[r2SCAN+rVV10] MFM capacitor at V = 0 (film: Pca21 Hf0.5Zr0.5O2 (001), both electrodes: Mo (110)), 8 cation layers thick, ordered cation sublattice, bcc Mo matched to the film's in-plane cell, single-domain model with abrupt interfaces, polarization taken relative to cubic fluorite, polarization pointing upward, one added O between cation layers 3 and 4 from the bottom, 1 O per 79 Å², neutral supercell, layer indices from the interface at the tail of P (remark: not checked against measurements): layer-resolved defect-induced band shift vs. E_F (cation layer 1) = 0.00 eV, layer-resolved defect-induced band shift vs. E_F (cation layer 2) = -0.05 eV, layer-resolved defect-induced band shift vs. E_F (cation layer 3) = -0.06 eV, layer-resolved defect-induced band shift vs. E_F (cation layer 4) = -0.08 eV, layer-resolved defect-induced band shift vs. E_F (cation layer 5) = -0.01 eV, layer-resolved defect-induced band shift vs. E_F (cation layer 6) = 0.00 eV